GFN1-xTB (tight binding) run on 8H-SiC (P63mc, No. 186), +1% [1-100] uniaxial strain finished: energy difference ΔE with respect to the unstrained lattice = 1.231 meV/atom, uniaxial normal stress (compression negative) = 3.489 GPa
PET-OMAD-S+D3(BJ) (machine-learned potential) run on tetragonal ordered Ge2.5Si0.5N4 (I-4, No. 82), (100) biaxial strain, ε = -3% finished: energy difference ΔE with respect to the unstrained lattice = 13.78 meV/atom, average in-plane stress (tensile positive) = -6.466 GPa
GFN1-xTB (tight binding) run on GeCSi10 (Cm), +2.25% shear strain between [010] and [001] finished: energy difference ΔE with respect to the unstrained lattice = 1.164 meV/atom, shearing stress = 0.813 GPa
PET-MAD-S 1.6 (machine-learned potential) run on Sc4COCl4, two-dimensional (2D) nanosheet, +3% in-plane biaxial strain finished: energy difference ΔE with respect to the unstrained lattice = 16.93 meV/atom, mean in-plane 2D stress (positive = tensile) = 4.293 N/m
EAM (force field) run on Fe4PtNi3 (C2/m), +1% biaxial strain in the (001) plane finished: energy difference ΔE with respect to the unstrained lattice = 2.217 meV/atom, average in-plane stress (tensile positive) = 2.994 GPa
PBE+D3(BJ) run on trigonal TiSnS4 (P3m1, No. 156), -1.5% [11-20] uniaxial strain finished: energy difference ΔE with respect to the unstrained lattice = 2.017 meV/atom, uniaxial normal stress (compression negative) = -2.011 GPa
PET-OMat-S (machine-learned potential) run on tetragonal Ba2TiNbO6 (P4/mmm, No. 123), (001) biaxial strain, ε = +1% finished: energy difference ΔE with respect to the unstrained lattice = 2.511 meV/atom, average in-plane stress (tensile positive) = 2.965 GPa
GGA-PBEsol run on alpha-quartz SiO2 (P3221, No. 154), (0001) biaxial strain, ε = +1.2% finished: energy difference ΔE with respect to the unstrained lattice = 0.448 meV/atom, average in-plane stress (tensile positive) = 0.853 GPa
PET-OMat-S (machine-learned potential) run on monoclinic HfWO5 (Pm, No. 6), (010) biaxial strain, ε = -1% finished: energy difference ΔE with respect to the unstrained lattice = 3.669 meV/atom, average in-plane stress (tensile positive) = -4.194 GPa
PET-OMAD-S+D3(BJ) (machine-learned potential) run on InGa2N3 (Cm), +2% biaxial strain in the (100) plane, other dimensions held finished: energy difference ΔE with respect to the unstrained lattice = 12.28 meV/atom, average in-plane stress (tensile positive) = 7.500 GPa
GGA-PBE run on tetragonal BaTiO3 (I4/m, No. 87), (001) biaxial strain, ε = +2% finished: energy difference ΔE with respect to the unstrained lattice = 2.957 meV/atom, average in-plane stress (tensile positive) = 1.633 GPa
PET-MAD-S 1.6 (machine-learned potential) run on monoclinic ordered Ga1.5Al0.5O3 (Cm, No. 8), +1% [010] uniaxial strain finished: energy difference ΔE with respect to the unstrained lattice = 0.827 meV/atom, uniaxial normal stress (compression negative) = 2.679 GPa
r²SCAN run on orthorhombic Ga2AlAs2Sb (Imm2, No. 44), +0.75% [100] uniaxial strain finished: energy difference ΔE with respect to the unstrained lattice = 0.425 meV/atom, uniaxial normal stress (compression negative) = 0.793 GPa
EAM (force field) run on CoPdNi2 (Pmm2), -1.2% biaxial strain in the (010) plane finished: energy difference ΔE with respect to the unstrained lattice = 3.485 meV/atom, average in-plane stress (tensile positive) = -3.968 GPa
r²SCAN+D3(BJ)-ATM run on wurtzite ZnO (P63mc, No. 186), +1.6% axial strain along [1-100] at fixed cross-section finished: energy difference ΔE with respect to the unstrained lattice = 1.970 meV/atom, uniaxial normal stress (compression negative) = 3.356 GPa
CHGNet 0.3.0 (machine-learned potential) run on hexagonal Sc3In2Ga3 (P-6m2, No. 187), +2% axial strain along [0001] at fixed cross-section finished: energy difference ΔE with respect to the unstrained lattice = 2.657 meV/atom, uniaxial normal stress (compression negative) = 1.864 GPa
GGA-PBEsol run on Sc2GaAlO6 (P-6m2), -3.6% biaxial strain in the (11-20) plane (remark: doubtful) finished: energy difference ΔE with respect to the unstrained lattice = 26.78 meV/atom
rigid-ion Morse (force field) run on cubic Cu2O (Pn-3m, No. 224), +1.5% [001] uniaxial strain finished: energy difference ΔE with respect to the unstrained lattice = -0.112 meV/atom, uniaxial normal stress (compression negative) = -0.187 GPa
CHGNet 0.3.0 (machine-learned potential) run on cubic CsRbPtI6 (F-43m, No. 216), (111) biaxial strain, ε = -1.6% finished: energy difference ΔE with respect to the unstrained lattice = 0.922 meV/atom, average in-plane stress (tensile positive) = -0.241 GPa
MACE-MPA-0 (machine-learned potential) run on tetragonal LaYAl2O6 (P4/mmm, No. 123), (001) biaxial strain, ε = +3% finished: energy difference ΔE with respect to the unstrained lattice = 21.14 meV/atom, average in-plane stress (tensile positive) = 10.12 GPa
r²SCAN run on monoclinic Ta2NbVO10 (Pm, No. 6), (100) biaxial strain, ε = +2% (remark: doubtful) finished: energy difference ΔE with respect to the unstrained lattice = 13.85 meV/atom
DFT-LDA run on hexagonal Mo3InSe3 (P63/m, No. 176), +1.5% [11-20] uniaxial strain finished: energy difference ΔE with respect to the unstrained lattice = 0.501 meV/atom, uniaxial normal stress (compression negative) = 0.518 GPa
MEAM (force field) run on tetragonal NiCu5 (P4/mmm, No. 123), +0.5% [100] uniaxial strain finished: energy difference ΔE with respect to the unstrained lattice = 0.141 meV/atom, uniaxial normal stress (compression negative) = 0.768 GPa
EAM (force field) run on orthorhombic NiAl7 (Cmmm, No. 65), -2% [100] uniaxial strain finished: energy difference ΔE with respect to the unstrained lattice = 1.672 meV/atom, uniaxial normal stress (compression negative) = -1.595 GPa